formula	system	functional	net spin on the atom (in its Voronoi cell) [electrons]
diamond cubic silicon	Ir(Si) center, charge 0, spin 1/2, about C3v symmetry, nucleus: Si with 4 Si at 2.35 to 2.36 Å, 7.62 Å from the atom with the most spin, mean of 3 alike	r²SCAN on HSE06 geometries	0.009